Computed values

Within HISS, a (010)-oriented surface of titanium tungsten oxide TiWO5 (Cm) (9.4 Å thick) is found to have an electron affinity χ of 4.96 eV.
the chromium cobalt phosphide CrCoP (Pnma) was studied in r2SCAN-L, where its DOS near EF (about ±0.4 eV) equals 0.862 states/eV per atom, its degree of spin polarisation around EF equals 45.87 % and its largest on-site spin moment equals 1.822 Bohr magnetons.
Within r²SCAN, the (001) surface of Cs2IrOCl5 (Cmcm) (12.9 Å film) is found to have a VBM depth below vacuum of 6.52 eV.
Li2YLuPt2Ge2 (P-4m2) was studied in vdW-DF2 (remark: doubtful: it includes the strain energy of another functional's geometry), where its energy relative to the composition-weighted average of LiLuPtGe and LiYPtGe in their F-43m forms equals -0.297 meV/atom.
intermetallic Pd5Ni(101) (P4/mmm) (5.3 Å thick) was studied in HISS (remark: doubtful: it includes the strain energy of another functional's geometry), where its surface formation energy equals 1.48 J/m2.
In3Ga2As2Sb3(100) (I-4m2) (6.6 Å thick) was studied in HSE, where its VBM depth below vacuum equals 4.77 eV.
Within HSE, Si substituting for P (site 5 of 5) in In8P5As3 (P3m1) (1 in 15) (remark: doubtful) is found to have a computed widest gap in the density of states around EF of 0.769 eV.
A neutral Sb vacancy (site 2 of 4) in In3Ga4Sb7 (I-4m2) (28-atom cell, from the pure elements) was studied in r²SCAN, where its energy of formation equals 2.54 eV.
Within GGA-PBEsol, the (11-20) surface of InAlO3 (R3c) (5.1 Å film) is found to have a VBM depth below vacuum of 6.46 eV.
A neutral vacancy on the scandium sublattice (next to 2 C and 1 O) in Sc8C3Se4O (R-3m) (vs. pure elements, 32 atoms/cell) was studied in GGA-PBEsol, where its energy of formation equals 3.91 eV.
Within r²SCAN, the magnesium manganese bromide MgMnBr6 (P-1) is found to have a cell volume per atom of 26.3 Å3/atom.
A neutral vacancy on the carbon sublattice in GeSiC (P-3m1) (vs. pure elements, 24 atoms/cell) was studied in GGA-PBEsol, where its energy of formation equals 0.93 eV.